With HSE06, we obtain for an indium atom occupying a tin lattice site (site 6 of 7) in rhombohedral Sn7GeSi6 (R3m) (site fraction 1/21) a density of electronic states g(E) within roughly 0.4 eV on either side of the Fermi level of 0.077 states/eV per atom. Calculations on a copper atom occupying a cobalt lattice site (3-fold site) in cubic Mn2Co21B6 (manganese cobalt boride) (Fm-3m) (site fraction 1/21) with HSE06 yield a largest local magnetic moment (spin contribution) of 3.987 μB. Calculations on a gallium atom occupying an indium lattice site in triclinic Mg-In-Sn compound Mg3In2Sn3 (P-1) (site fraction 1/8) with HSE06 (remark: doubtful: it relaxed to a cell whose proportions differ from the given one's by over 8%) yield a density of electronic states g(E) within roughly 0.4 eV on either side of the Fermi level of 0.356 states/eV per atom. With r2SCAN, we obtain for a neutral chromium antisite on the vanadium site in tetragonal V-Cr compound V2Cr3 (I4/mmm) (supercell of 25 atoms) a density of electronic states g(E) within roughly 0.4 eV on either side of the Fermi level of 0.674 states/eV per atom. With PBEsol, we obtain for orthorhombic InGaSSe (Pmn21) a unit-cell edge length a of 3.884 angstrom, a b lattice parameter of 4.525 angstrom and a c of 10.34 angstrom. With HSE06, we obtain for tetragonal Ca-Mg-Y-Zn compound CaMgYZn(110) (P4mm) (7.6 Å thin film) a density of electronic states g(E) within roughly 0.2 eV on either side of the Fermi level of 0.706 states/eV per atom. Calculations on trigonal Ta2Sn3SSe9 (P3m1) with r2SCAN+D3(BJ) yield a unit-cell edge length a of 3.680 angstrom and a c of 30.95 angstrom. With EV93, we obtain for a neutral In vacancy in SrAu4ZnIn (I-4m2) (28-atom cell) a density of electronic states g(E) within roughly 0.4 eV on either side of the Fermi level of 0.310 states/eV per atom.